First-principles data

Formula; Space group; Functional; D_calc [g/cm³]; E_compound − E_competing phases [meV atom⁻¹]; Cohesive energy [eV per atom]; N(EF) [per eV per atom]
ScGaSb2; Pmn21; r²SCAN+rVV10; 5.55; 23; 3.85; 0.09